Relaxed structures from a DFT study of As on Al's site at the intrinsic stacking fault on (111) in AlN (F-43m)

They can include metastable forms, forms that only their symmetry keeps from distorting, and reference structures, such as a clean host or a free molecule. Many lattices were held, and may come from another functional. Learned potentials proposed many of the starting structures, and made any amorphous part.

A periodic cell with the fault and a point defect at one site (131 Al, 1 As and 132 N atoms), relaxed in r2SCAN:
264
Lattice="9.2651 -5.3492 0 0 10.6984 0 0 0 27.6933" pbc="T T T"
Al 4.634 -2.676 0.017
Al 7.721 -2.676 0.017
Al 3.089 0.013 0.034
Al 6.184 -0.004 0.023
Al 1.557 2.667 0.033
Al 4.622 2.667 0.034
Al 7.722 2.673 0.017
Al 0.001 5.349 0.017
Al 6.178 5.349 0.017
Al 9.26 5.345 0.023
Al 3.089 5.356 0.023
Al 1.544 8.023 0.017
N 7.69 -2.667 1.91
N 0.005 0.002 1.926
N 6.173 0.002 1.926
N 9.243 0.023 1.91
N 7.753 2.682 1.91
N 3.089 5.343 1.926
N 6.2 5.373 1.91
N 1.536 7.991 1.91
N 4.642 7.992 1.91
N 3.089 -0.209 1.962
N 1.366 2.777 1.962
N 4.813 2.778 1.962
As 3.088 1.783 2.13
Al 6.178 -3.566 2.542
Al 7.723 -0.893 2.541
Al 7.72 4.456 2.541
Al 0 7.132 2.542
Al 3.089 7.134 2.541
Al 9.196 -3.567 2.567
Al 4.669 -0.952 2.567
Al 6.247 1.782 2.567
Al 1.511 4.518 2.567
Al 4.667 4.519 2.567
Al 1.509 9.746 2.567
N 3.087 1.783 4.245
N 6.177 -3.566 4.44
N 9.247 -3.569 4.446
N 4.644 -0.906 4.447
N 7.723 -0.893 4.437
N 6.194 1.78 4.447
N 1.537 4.475 4.446
N 4.639 4.475 4.447
N 7.718 4.456 4.437
N 0 7.132 4.44
N 3.088 7.135 4.437
N 1.532 9.793 4.446
Al 1.54 0.889 4.999
Al 4.635 0.89 4.999
Al 3.088 3.571 4.999
Al 6.185 -1.787 5.072
Al 9.264 -1.782 5.062
Al 7.729 0.886 5.072
Al 6.177 3.567 5.062
Al 9.256 3.562 5.072
Al 7.713 6.235 5.072
Al 1.545 6.25 5.072
Al 4.632 6.25 5.072
Al 3.088 8.914 5.062
N 1.556 0.899 6.907
N 4.619 0.899 6.907
N 3.088 3.551 6.907
N 7.72 -4.457 6.96
N 6.176 -1.783 6.96
N 9.262 -1.781 6.955
N 7.72 0.892 6.96
N 6.178 3.567 6.955
N 1.543 6.241 6.96
N 4.633 6.241 6.96
N 0 8.915 6.96
N 3.088 8.913 6.955
Al 7.72 -2.673 7.585
Al 0.009 0.006 7.566
Al 3.087 0.002 7.56
Al 6.166 0.006 7.567
Al 9.263 0 7.585
Al 1.545 2.674 7.56
Al 4.63 2.674 7.56
Al 7.72 2.676 7.585
Al 3.088 5.338 7.566
Al 6.177 5.349 7.585
Al 1.545 8.023 7.585
Al 4.631 8.023 7.585
N 7.719 -2.673 9.477
N 0.006 0.004 9.463
N 3.087 0.002 9.458
N 6.168 0.004 9.463
N 9.262 0 9.477
N 1.545 2.674 9.458
N 4.63 2.674 9.458
N 7.721 2.676 9.477
N 3.087 5.341 9.463
N 6.178 5.349 9.477
N 1.544 8.022 9.477
N 4.631 8.022 9.477
Al 6.176 -3.566 10.104
Al 1.546 -0.891 10.096
Al 4.628 -0.891 10.096
Al 7.714 -0.888 10.099
Al 0.001 1.786 10.096
Al 3.087 1.783 10.091
Al 6.174 1.786 10.096
Al 9.264 1.783 10.104
Al 1.542 4.455 10.096
Al 4.633 4.455 10.096
Al 7.725 4.461 10.099
Al 3.087 7.126 10.099
N 6.176 -3.566 11.997
N 1.545 -0.891 11.991
N 4.63 -0.891 11.991
N 7.717 -0.89 11.993
N 0.001 1.784 11.991
N 3.088 1.783 11.987
N 6.175 1.784 11.991
N 1.543 4.456 11.991
N 4.632 4.456 11.991
N 7.723 4.46 11.993
N -0.001 7.132 11.997
N 3.088 7.129 11.993
Al 7.722 -4.456 12.622
Al 6.174 -1.782 12.623
Al 9.263 -1.782 12.621
Al 1.544 0.892 12.62
Al 4.631 0.892 12.62
Al 7.719 0.893 12.622
Al 3.088 3.565 12.62
Al 6.178 3.567 12.62
Al 1.543 6.239 12.622
Al 4.632 6.239 12.622
Al 0.001 8.916 12.622
Al 3.088 8.913 12.62
N 7.721 -4.457 14.506
N 3.088 -1.784 14.505
N 6.176 -1.783 14.506
N 1.544 0.892 14.504
N 4.632 0.892 14.505
N 7.72 0.892 14.506
N -0.001 3.566 14.505
N 3.088 3.566 14.505
N 6.177 3.566 14.505
N 1.544 6.24 14.506
N 4.632 6.24 14.506
N 0 8.916 14.506
Al 6.177 -3.566 15.124
Al 1.545 -0.891 15.125
Al 4.632 -0.891 15.125
Al 7.72 -0.891 15.125
Al 0 1.783 15.125
Al 3.088 1.783 15.125
Al 6.176 1.783 15.125
Al 1.544 4.457 15.125
Al 4.632 4.457 15.125
Al 7.721 4.458 15.125
Al 0 7.132 15.124
Al 3.088 7.132 15.125
N 6.177 -3.566 17.009
N 1.544 -0.891 17.009
N 4.632 -0.892 17.009
N 7.721 -0.892 17.009
N 0 1.783 17.009
N 3.088 1.783 17.009
N 6.176 1.783 17.009
N 1.544 4.457 17.009
N 4.632 4.457 17.009
N 7.721 4.457 17.009
N 0 7.132 17.009
N 3.088 7.132 17.009
Al 7.721 -4.458 17.627
Al 3.088 -1.783 17.628
Al 6.177 -1.783 17.628
Al 1.544 0.891 17.628
Al 4.633 0.891 17.628
Al 7.721 0.891 17.628
Al 0 3.566 17.628
Al 3.089 3.566 17.628
Al 6.177 3.566 17.628
Al 1.544 6.241 17.627
Al 4.633 6.24 17.628
Al 0 8.915 17.628
N 7.721 -4.458 19.521
N 3.089 -1.783 19.522
N 6.177 -1.784 19.521
N 1.545 0.891 19.522
N 4.633 0.891 19.522
N 7.722 0.891 19.521
N 0.001 3.565 19.522
N 3.089 3.566 19.522
N 6.177 3.565 19.522
N 1.545 6.24 19.521
N 4.633 6.24 19.521
N 0.001 8.915 19.521
Al 4.633 -2.675 20.15
Al 7.722 -2.675 20.15
Al 0.001 -0.001 20.15
Al 6.178 -0.001 20.15
Al 7.722 2.674 20.15
Al 0.001 5.349 20.15
Al 3.089 5.349 20.15
Al 6.177 5.349 20.15
Al 1.545 8.023 20.15
Al 3.089 0 20.151
Al 1.545 2.674 20.151
Al 4.633 2.674 20.151
N 4.634 -2.675 22.043
N 7.722 -2.676 22.043
N 0.001 -0.001 22.043
N 3.09 0 22.046
N 6.178 -0.001 22.044
N 1.546 2.673 22.046
N 4.633 2.673 22.046
N 7.722 2.674 22.044
N 0.002 5.348 22.043
N 3.09 5.349 22.043
N 6.178 5.348 22.043
N 1.545 8.023 22.044
Al 6.178 -3.567 22.672
Al 1.546 -0.892 22.673
Al 4.634 -0.892 22.673
Al 7.723 -0.893 22.672
Al 0.002 1.782 22.673
Al 3.09 1.782 22.679
Al 6.178 1.782 22.673
Al 1.546 4.457 22.673
Al 4.634 4.457 22.673
Al 7.722 4.457 22.672
Al 0.001 7.131 22.672
Al 3.09 7.132 22.672
N 6.178 -3.567 24.566
N 1.546 -0.892 24.566
N 4.634 -0.892 24.566
N 7.723 -0.893 24.566
N 0.002 1.782 24.566
N 3.09 1.782 24.576
N 6.178 1.782 24.566
N 1.546 4.457 24.566
N 4.634 4.457 24.566
N 7.722 4.457 24.566
N 0.001 7.131 24.566
N 3.09 7.132 24.566
Al 7.723 -4.459 25.193
Al 3.09 -1.783 25.195
Al 6.178 -1.783 25.194
Al 1.542 0.889 25.198
Al 4.637 0.889 25.199
Al 7.721 0.89 25.193
Al 0.002 3.565 25.195
Al 3.09 3.569 25.198
Al 6.177 3.565 25.195
Al 1.546 6.239 25.193
Al 4.633 6.239 25.193
Al 0.001 8.916 25.193
N 7.721 -4.459 27.087
N 3.089 -1.78 27.087
N 6.178 -1.784 27.087
N 1.53 0.882 27.093
N 4.648 0.882 27.093
N 7.722 0.89 27.087
N 0.004 3.564 27.087
N 3.09 3.583 27.093
N 6.175 3.564 27.087
N 1.545 6.241 27.087
N 4.633 6.241 27.087
N 0 8.914 27.087

A periodic cell with the fault and a point defect at one site (131 Al, 1 As and 132 N atoms), relaxed in r2SCAN:
264
Lattice="9.2651 -5.3492 0 0 10.6984 0 0 0 27.6933" pbc="T T T"
Al 7.7 -2.687 0.014
Al 6.164 -0.013 0.012
Al 9.244 -0.01 0.012
Al 4.569 2.635 0.023
Al 7.692 2.66 0.023
Al 3.073 5.34 0.011
Al 6.152 5.328 0.024
Al 9.251 5.338 0.011
Al 1.525 8.008 0.013
Al 4.616 8.006 0.012
N 3.18 -0.172 1.786
N 1.444 2.836 1.787
N 7.715 -2.691 1.912
N 6.19 -0.012 1.908
N 9.238 0.032 1.91
N 7.668 2.67 1.92
N 6.148 5.302 1.92
N 9.261 5.345 1.9
N 3.086 5.364 1.908
N 1.529 8.023 1.912
N 4.649 7.981 1.909
N 4.473 2.58 1.977
Al 1.554 -0.879 2.539
Al 4.69 -0.946 2.53
Al 7.73 -0.9 2.54
Al 0.017 1.782 2.539
Al 9.24 1.801 2.542
Al 1.528 4.532 2.531
Al 7.714 4.451 2.543
Al 3.088 7.141 2.54
Al 6.181 7.098 2.542
Al 6.138 1.747 2.567
Al 4.583 4.438 2.567
As 2.797 1.614 2.659
N 6.202 -3.559 4.437
N 1.578 -0.883 4.439
N 4.661 -0.877 4.433
N 7.745 -0.883 4.436
N 0.025 1.806 4.439
N 6.212 1.789 4.448
N 1.571 4.475 4.433
N 4.656 4.483 4.448
N 7.743 4.47 4.437
N 0.02 7.149 4.437
N 3.109 7.148 4.436
N 3.205 1.85 4.656
Al 7.748 -4.445 5.066
Al 3.115 -1.77 5.068
Al 6.206 -1.778 5.067
Al 1.579 0.911 5.059
Al 4.708 0.892 5.127
Al 7.753 0.899 5.068
Al 0.025 3.581 5.068
Al 3.126 3.631 5.127
Al 6.197 3.577 5.069
Al 1.565 6.262 5.067
Al 4.656 6.264 5.068
Al 0.026 8.932 5.066
N 7.741 -4.449 6.96
N 3.111 -1.768 6.962
N 6.203 -1.774 6.961
N 1.563 0.903 6.968
N 4.674 0.887 7.009
N 7.746 0.899 6.963
N 0.024 3.579 6.962
N 3.104 3.605 7.009
N 6.193 3.575 6.961
N 1.565 6.259 6.962
N 4.651 6.259 6.963
N 0.018 8.929 6.959
Al 4.654 -2.658 7.59
Al 7.745 -2.667 7.587
Al 0.021 0.012 7.589
Al 3.109 0.012 7.598
Al 6.212 0.001 7.612
Al 1.564 2.687 7.598
Al 4.649 2.685 7.6
Al 7.74 2.685 7.586
Al 0.025 5.36 7.59
Al 3.107 5.38 7.612
Al 6.194 5.36 7.586
Al 1.563 8.042 7.587
N 4.649 -2.661 9.484
N 7.738 -2.667 9.482
N 0.013 0.009 9.484
N 3.102 0.01 9.492
N 6.201 0.005 9.499
N 1.558 2.684 9.492
N 4.649 2.685 9.494
N 7.735 2.683 9.481
N 0.018 5.358 9.484
N 3.104 5.37 9.499
N 6.19 5.359 9.481
N 1.559 8.037 9.482
Al 6.191 -3.557 10.108
Al 1.557 -0.88 10.112
Al 4.648 -0.88 10.115
Al 7.742 -0.886 10.116
Al 0.015 1.79 10.112
Al 3.103 1.793 10.116
Al 6.192 1.792 10.115
Al 1.561 4.468 10.115
Al 4.647 4.469 10.114
Al 7.734 4.466 10.108
Al 0.015 7.142 10.108
Al 3.103 7.15 10.116
N 6.187 -3.559 12.002
N 1.553 -0.884 12.005
N 4.643 -0.883 12.007
N 7.734 -0.886 12.008
N 0.009 1.79 12.005
N 3.098 1.791 12.008
N 6.188 1.79 12.007
N 1.555 4.466 12.007
N 4.643 4.467 12.007
N 7.73 4.464 12.002
N 0.01 7.14 12.002
N 3.098 7.144 12.008
Al 7.73 -4.452 12.629
Al 3.097 -1.773 12.632
Al 6.187 -1.777 12.63
Al 1.553 0.899 12.631
Al 4.642 0.899 12.631
Al 7.732 0.898 12.63
Al 0.011 3.572 12.632
Al 3.098 3.574 12.631
Al 6.186 3.573 12.63
Al 1.554 6.249 12.63
Al 4.642 6.25 12.63
Al 0.008 8.922 12.628
N 7.725 -4.454 14.511
N 3.093 -1.777 14.514
N 6.182 -1.779 14.512
N 1.548 0.896 14.513
N 4.637 0.896 14.513
N 7.726 0.896 14.513
N 0.005 3.57 14.514
N 3.093 3.571 14.513
N 6.182 3.571 14.513
N 1.549 6.246 14.512
N 4.637 6.246 14.512
N 0.004 8.92 14.511
Al 6.181 -3.562 15.128
Al 1.548 -0.887 15.128
Al 4.637 -0.887 15.128
Al 7.725 -0.888 15.128
Al 0.004 1.787 15.128
Al 3.092 1.787 15.127
Al 6.181 1.787 15.128
Al 1.548 4.462 15.128
Al 4.637 4.462 15.128
Al 7.725 4.462 15.128
Al 0.004 7.137 15.128
Al 3.093 7.137 15.127
N 6.176 -3.566 17.011
N 9.264 -3.566 17.011
N 1.543 -0.891 17.011
N 4.632 -0.891 17.011
N 7.72 -0.89 17.011
N 3.087 1.783 17.01
N 6.176 1.784 17.011
N 1.543 4.458 17.01
N 4.632 4.458 17.011
N 7.72 4.458 17.011
N -0.001 7.133 17.011
N 3.088 7.133 17.01
Al 7.72 -4.458 17.626
Al 3.087 -1.783 17.625
Al 6.176 -1.783 17.625
Al 9.264 -1.783 17.625
Al 1.542 0.891 17.626
Al 4.631 0.892 17.625
Al 7.72 0.892 17.626
Al 3.087 3.566 17.624
Al 6.176 3.567 17.627
Al 9.264 3.566 17.626
Al 1.543 6.241 17.625
Al 4.632 6.241 17.626
N 6.171 -1.786 19.518
N 9.259 -1.786 19.518
N 1.537 0.887 19.519
N 4.625 0.888 19.517
N 7.715 0.889 19.518
N 3.082 3.561 19.517
N 6.171 3.563 19.52
N 9.26 3.562 19.519
N 1.539 6.237 19.517
N 4.628 6.236 19.518
N 7.715 6.237 19.519
N 3.083 8.911 19.518
Al 7.714 -2.678 20.143
Al 3.081 -0.005 20.142
Al 6.169 -0.003 20.141
Al 9.259 -0.003 20.142
Al 1.537 2.67 20.142
Al 4.626 2.67 20.142
Al 7.715 2.671 20.146
Al 3.083 5.343 20.141
Al 6.171 5.345 20.146
Al 9.257 5.344 20.145
Al 1.538 8.019 20.143
Al 4.627 8.019 20.142
N 7.709 -2.681 22.036
N 3.076 -0.009 22.034
N 6.163 -0.005 22.032
N 9.254 -0.007 22.035
N 1.531 2.666 22.034
N 4.622 2.667 22.035
N 7.712 2.668 22.04
N 3.079 5.337 22.032
N 6.168 5.342 22.04
N 9.251 5.339 22.039
N 1.535 8.014 22.036
N 4.623 8.014 22.035
Al 9.252 -3.576 22.661
Al 4.621 -0.901 22.657
Al 7.706 -0.896 22.656
Al 3.076 1.774 22.657
Al 6.167 1.777 22.661
Al 9.255 1.775 22.665
Al 1.532 4.449 22.657
Al 4.624 4.449 22.661
Al 7.708 4.448 22.673
Al 3.078 7.118 22.656
Al 6.166 7.125 22.665
Al 1.531 9.797 22.66
N 4.615 -0.904 24.55
N 7.696 -0.896 24.546
N 3.074 1.772 24.55
N 1.527 4.445 24.55
N 3.075 7.109 24.546
N 9.247 -3.579 24.554
N 6.164 1.775 24.554
N 9.252 1.771 24.559
N 4.622 4.447 24.554
N 7.7 4.443 24.572
N 6.163 7.123 24.559
N 1.527 9.793 24.554
Al 6.159 -1.792 25.184
Al 9.237 -1.789 25.162
Al 1.528 0.879 25.174
Al 4.622 0.882 25.169
Al 7.706 0.882 25.184
Al 6.153 3.55 25.2
Al 3.077 3.558 25.169
Al 9.249 3.552 25.19
Al 1.53 6.226 25.183
Al 4.619 6.228 25.184
Al 7.703 6.229 25.191
Al 3.072 8.889 25.162
N 9.219 -1.784 27.044
N 3.067 8.871 27.043
N 6.156 -1.794 27.079
N 1.536 0.884 27.073
N 4.625 0.876 27.058
N 7.702 0.884 27.077
N 6.129 3.536 27.111
N 3.074 3.562 27.058
N 9.241 3.552 27.086
N 1.526 6.224 27.079
N 4.619 6.224 27.077
N 7.699 6.223 27.086
Al 3.094 -0.045 27.635
Al 1.511 2.698 27.635

A periodic cell with the fault and a point defect at one site (131 Al, 1 As and 132 N atoms), relaxed in r2SCAN:
264
Lattice="9.2651 -5.3492 0 0 10.6984 0 0 0 27.6933" pbc="T T T"
Al 7.751 -2.688 0.022
Al 6.192 -0.01 0.009
Al 1.609 2.636 0.021
Al 7.743 2.663 0.012
Al 0.026 5.328 0.022
Al 3.105 5.341 0.009
Al 6.199 5.341 0.01
Al 1.561 8.007 0.01
Al 4.652 8.008 0.011
Al 0.014 10.686 0.01
N 2.997 -0.17 1.785
N 4.733 2.836 1.785
N 4.648 -2.674 1.91
N 7.775 -2.679 1.918
N 6.182 -0.004 1.899
N 7.728 2.659 1.91
N 0.029 5.302 1.918
N 9.253 5.337 1.906
N 3.091 5.364 1.906
N 6.205 5.382 1.907
N 1.528 7.981 1.907
N 1.706 2.58 1.975
Al 6.203 -3.547 2.54
Al 4.624 -0.879 2.537
Al 7.729 -0.898 2.541
Al 9.261 1.749 2.54
Al 6.16 1.783 2.537
Al 4.65 4.532 2.528
Al 7.713 4.45 2.538
Al 3.09 7.141 2.538
Al 1.487 9.753 2.529
Al 0.041 1.747 2.565
Al 1.594 4.438 2.565
As 3.381 1.612 2.657
N 6.157 -3.55 4.435
N 9.23 -3.561 4.447
N 4.599 -0.884 4.437
N 7.699 -0.88 4.435
N 6.152 1.806 4.437
N 9.24 1.79 4.435
N 1.521 4.483 4.446
N 4.605 4.474 4.431
N 7.697 4.466 4.434
N 3.068 7.147 4.434
N 1.515 9.82 4.431
N 2.971 1.849 4.654
Al 6.151 -1.768 5.064
Al 9.245 -1.773 5.067
Al 1.469 0.891 5.126
Al 4.597 0.911 5.056
Al 7.694 0.904 5.064
Al 3.05 3.63 5.126
Al 6.151 3.581 5.066
Al 9.235 3.571 5.065
Al 7.689 6.248 5.067
Al 1.521 6.263 5.067
Al 4.612 6.262 5.065
Al 3.062 8.928 5.066
N 3.066 -1.77 6.96
N 6.159 -1.771 6.958
N 9.249 -1.775 6.96
N 1.503 0.885 7.007
N 4.614 0.901 6.965
N 7.701 0.899 6.958
N 3.072 3.603 7.007
N 6.153 3.577 6.96
N 9.239 3.573 6.96
N 7.696 6.247 6.962
N 1.525 6.257 6.962
N 4.612 6.258 6.96
Al 4.614 -2.659 7.585
Al 7.702 -2.666 7.585
Al 3.068 0.011 7.596
Al 6.156 0.011 7.587
Al 9.247 0.01 7.585
Al 1.527 2.683 7.598
Al 4.612 2.685 7.596
Al 7.696 2.681 7.585
Al 9.23 5.349 7.61
Al 3.07 5.378 7.61
Al 6.152 5.358 7.589
Al 1.522 8.039 7.589
N 4.618 -2.665 9.48
N 7.706 -2.669 9.479
N 3.075 0.007 9.49
N 6.164 0.006 9.482
N 9.251 0.007 9.48
N 1.528 2.683 9.492
N 4.618 2.681 9.49
N 7.704 2.68 9.48
N 3.073 5.366 9.498
N 6.158 5.356 9.483
N 9.241 5.352 9.498
N 1.528 8.035 9.483
Al 9.249 -3.56 10.113
Al 1.529 -0.883 10.113
Al 4.62 -0.883 10.111
Al 7.708 -0.886 10.107
Al 3.074 1.79 10.114
Al 6.162 1.788 10.111
Al 9.25 1.79 10.107
Al 1.53 4.466 10.113
Al 4.616 4.465 10.113
Al 7.7 4.461 10.115
Al 3.074 7.147 10.115
Al 6.162 7.139 10.107
N 9.254 -3.562 12.005
N 4.624 -0.887 12.004
N 7.712 -0.888 12
N 3.078 1.787 12.007
N 6.168 1.786 12.004
N 9.255 1.787 12.001
N 1.534 4.463 12.005
N 4.622 4.462 12.006
N 7.708 4.46 12.006
N 3.079 7.14 12.006
N 6.167 7.136 12.001
N 1.534 9.812 12.006
Al 3.08 -1.777 12.63
Al 6.168 -1.78 12.627
Al 9.256 -1.779 12.629
Al 1.534 0.896 12.63
Al 4.624 0.895 12.629
Al 7.712 0.894 12.627
Al 3.078 3.57 12.63
Al 6.166 3.568 12.631
Al 9.255 3.57 12.629
Al 1.535 6.246 12.629
Al 4.623 6.245 12.628
Al 7.711 6.244 12.629
N 3.084 -1.781 14.512
N 6.173 -1.782 14.51
N 9.26 -1.782 14.511
N 1.539 0.893 14.512
N 4.628 0.892 14.512
N 7.717 0.892 14.51
N 3.083 3.568 14.512
N 6.172 3.567 14.513
N 9.26 3.567 14.511
N 1.539 6.242 14.511
N 4.628 6.242 14.511
N 7.716 6.242 14.511
Al 9.261 -3.565 15.127
Al 4.629 -0.891 15.127
Al 7.717 -0.891 15.127
Al 3.085 1.784 15.126
Al 6.173 1.783 15.127
Al 9.261 1.784 15.127
Al 1.54 4.459 15.127
Al 4.628 4.459 15.127
Al 7.717 4.458 15.126
Al 3.084 7.133 15.126
Al 6.173 7.133 15.127
Al 1.54 9.808 15.127
N 4.634 -0.894 17.01
N 7.721 -0.893 17.01
N 0.001 1.782 17.01
N 3.09 1.781 17.009
N 6.178 1.781 17.01
N 1.545 4.456 17.01
N 4.633 4.456 17.009
N 7.722 4.456 17.009
N 0 7.13 17.01
N 3.089 7.13 17.009
N 6.177 7.131 17.01
N 1.545 9.805 17.009
Al 7.722 -4.459 17.624
Al 6.178 -1.785 17.625
Al 1.546 0.889 17.624
Al 4.635 0.889 17.625
Al 7.722 0.889 17.625
Al 0.001 3.564 17.625
Al 3.09 3.563 17.624
Al 6.178 3.564 17.624
Al 1.545 6.238 17.625
Al 4.634 6.239 17.624
Al 0.001 8.913 17.624
Al 3.09 8.913 17.624
N 7.727 -4.462 19.517
N 6.183 -1.789 19.518
N 1.551 0.887 19.516
N 4.64 0.885 19.517
N 7.727 0.886 19.518
N 0.006 3.561 19.519
N 3.095 3.56 19.516
N 6.183 3.561 19.516
N 1.549 6.235 19.517
N 4.638 6.235 19.516
N 0.006 8.911 19.516
N 3.094 8.909 19.516
Al 7.727 -2.679 20.144
Al 0.008 -0.004 20.14
Al 3.096 -0.006 20.14
Al 6.185 -0.006 20.144
Al 1.551 2.669 20.141
Al 4.64 2.669 20.14
Al 7.728 2.67 20.142
Al 0.006 5.344 20.144
Al 3.094 5.342 20.139
Al 6.183 5.344 20.141
Al 1.55 8.018 20.141
Al 4.639 8.018 20.142
N 7.73 -2.682 22.038
N 0.014 -0.005 22.031
N 3.101 -0.01 22.033
N 6.191 -0.01 22.038
N 1.555 2.666 22.034
N 4.646 2.665 22.033
N 7.733 2.668 22.034
N 0.009 5.341 22.038
N 3.098 5.337 22.031
N 6.189 5.342 22.033
N 1.555 8.014 22.033
N 4.643 8.014 22.034
Al 4.646 -0.902 22.659
Al 7.735 -0.901 22.671
Al 0.011 1.777 22.66
Al 3.101 1.774 22.655
Al 6.191 1.773 22.659
Al 1.553 4.448 22.66
Al 4.645 4.449 22.655
Al 7.737 4.453 22.654
Al 0.011 7.124 22.663
Al 3.099 7.118 22.654
Al 6.187 7.123 22.663
Al 1.556 9.798 22.655
N 3.104 1.772 24.548
N 4.65 4.445 24.548
N 7.747 4.454 24.544
N 3.102 7.109 24.544
N 1.562 9.795 24.548
N 4.651 -0.905 24.552
N 7.742 -0.906 24.57
N 0.013 1.776 24.553
N 6.196 1.771 24.552
N 1.555 4.447 24.553
N 0.015 7.123 24.557
N 6.19 7.121 24.557
Al 7.737 -4.466 25.182
Al 6.194 -1.797 25.189
Al 1.556 0.882 25.167
Al 4.65 0.88 25.172
Al 7.74 0.88 25.189
Al 0.024 3.55 25.198
Al 3.101 3.558 25.167
Al 6.206 3.561 25.16
Al 1.558 6.228 25.182
Al 4.647 6.226 25.182
Al 0.019 8.907 25.182
Al 3.106 8.89 25.16
N 6.224 3.567 27.041
N 3.11 8.872 27.041
N 7.741 -4.464 27.075
N 6.202 -1.797 27.084
N 1.554 0.877 27.056
N 4.642 0.884 27.072
N 7.744 0.874 27.085
N 0.048 3.537 27.109
N 3.104 3.563 27.056
N 1.558 6.225 27.075
N 4.651 6.224 27.077
N 0.022 8.905 27.077
Al 3.084 -0.045 27.633
Al 4.668 2.698 27.633
